{"compound": "Ag3 C6 K2 N6 Na1", "space_group": "P-31m", "system": "B substitutional on C, sublattice concentration 1/12", "method": "r2SCAN", "energy of substitution [eV]": 2.30}
{"compound": "LaYRu2Si2", "space_group": "P4mm", "system": "Zr substituting for Y, 1 in 4", "method": "r2SCAN", "remark": "doubtful: it includes the strain energy of another functional's geometry", "energy of substitution [eV]": 0.46}
{"compound": "Ag1 F5 Se1", "space_group": "Cc", "system": "O substitutional on F (site 5 of 5), sublattice concentration 1/20", "method": "HSE06", "remark": "doubtful", "total spin magnetic moment of the cell [μB]": 0.000, "highest spin magnetic moment among all atomic sites [μB]": 0.001}
{"compound": "Ti2Ir3Rh3", "space_group": "P-6m2", "system": "neutral Ti vacancy (site 1 of 2), 24-atom cell", "method": "PBEsol+DMFT", "maximum PM-phase persistent d-shell moment [μB]": 0.072, "maximum instantaneous local moment of a d shell [μB]": 1.561}
{"compound": "Fe2 K1 La1 O6", "space_group": "P4/mmm", "method": "PBEsol+DMFT", "maximum PM-phase persistent d-shell moment [μB]": 3.709, "maximum instantaneous local moment of a d shell [μB]": 3.878}
{"compound": "Ga1 Sr3 Zn2", "space_group": "P-3m1", "method": "r2SCAN", "E_form [eV atom⁻¹]": -0.26}
{"compound": "Ti5WRu6", "system": "(001) film, about 13 Å thick ({110} on the underlying cubic axes)", "method": "PBEsol", "near-Fermi-level density of states (DOS, window half-width ≈ 0.2 eV) [states/eV per atom]": 0.632}
{"compound": "Au1 Sn1", "space_group": "P4/mmm", "system": "(110) facet, film 9.7 angstroms in thickness", "method": "r2SCAN", "surface energy γ [J/m^2]": 0.39}
{"compound": "B2 C1 U1", "space_group": "R-3m", "method": "r2SCAN", "near-Fermi-level density of states (DOS, window half-width ≈ 0.4 eV) [states/eV per atom]": 0.598, "spin polarization near the Fermi level [%]": 46.24, "highest spin magnetic moment among all atomic sites [μB]": 1.952}
{"compound": "Ba1 K1 O6 Ta2", "space_group": "Fm-3m", "system": "neutral missing Ta atom, 30-atom cell, μi = μi(pure element)", "method": "HSE06", "remark": "doubtful: it includes the strain energy of another functional's geometry", "defect formation energy [eV]": 10.22}
{"compound": "Cd1 Cu2 Ge1 S1 Se3", "space_group": "Cm", "method": "HSE06", "cell length a [Å]": 8.074, "length of lattice vector b [Å]": 8.110, "c lattice constant [Å]": 6.798, "crystal density [g cm⁻³]": 5.356, "average distance from each atom to its closest neighbor [Å]": 2.356, "β angle of the conventional unit cell [deg]": 125.9}
{"compound": "Pd3Bi2S2", "space_group": "I213", "system": "neutral Pd-on-Bi antisite, 28-atom cell", "method": "r2SCAN", "near-Fermi-level density of states (DOS, window half-width ≈ 0.4 eV) [states/eV per atom]": 0.305}